orthorhombic CaMnSb3 [Pbcm] by DFT-r2SCAN => total magnetic moment per atom 0.0 μ_B/atom
CsRu(CN)3 [Fm-3m] by DD-r2SCANH with spin-orbit coupling => calculated band gap 5.0 eV
monoclinic As2PbTe4 [C2/m], (100) surface by r2SCAN+rVV10 (remark: perhaps lowered by a distortion) => surface energy 0.3 J/m^2
tetragonal GeN2Zn [I-42d], temperature: 300, grain: 20 by Boltzmann equation in PET-MAD, on a structure that the potential relaxed and DFT didn't => orientationally averaged κph at T = 300 K from the BTE with MLIP force constants 64.44 W m-1 K-1, lattice thermal conductivity (LTC) along the highest-LTC direction, MLFF-based BTE, 300 K 67.66 W m-1 K-1, lattice contribution to the thermal conductivity at 300 K, minimized over direction (Boltzmann equation, ML interatomic potential) 62.83 W m-1 K-1, MLIP-based Boltzmann-transport lattice thermal conductivity anisotropy (highest/lowest direction) at 300 K 1.08, isotropic average of κl at 300 K in the absence of isotopic disorder (MLFF-based Boltzmann transport calculation) 71.07 W m-1 K-1, average phonon linewidth-to-frequency ratio at 300 K from the Boltzmann transport equation with a machine-learned interatomic potential 0.61 %